First-principles data

InSb5Te9 (Cm)
functional: HISS
calculated lowest direct band-gap energy E_dir: 0.805 eV

LaSbO4 (C2/c), (001) surface, 8.2 Å film
functional: HSE06
calculated lowest direct band-gap energy E_dir: 3.813 eV

(100) MgSe2 surface (C2/m), 9.2 Å film
functional: HSE06
calculated lowest direct band-gap energy E_dir: 0.625 eV

AgZn2GaO4 (I-42m), (100) surface, 12.0 Å film
functional: HISS
calculated lowest direct band-gap energy E_dir: 2.636 eV

(100) In5GaSb6 surface (C2), 6.8 Å film
functional: HSE06
calculated lowest direct band-gap energy E_dir: 0.774 eV

WAlO4 (C2/m), (110) surface, 4.8 Å film
functional: PBEsol
calculated lowest direct band-gap energy E_dir: 1.015 eV

(100) AlB2As3 surface (I-4m2), 3.5 Å film
functional: HSE06
calculated lowest direct band-gap energy E_dir: 1.874 eV

(11-20) Cd2Zn2S3Se surface (R3m), 4.0 Å film
functional: HSE06
calculated lowest direct band-gap energy E_dir: 3.270 eV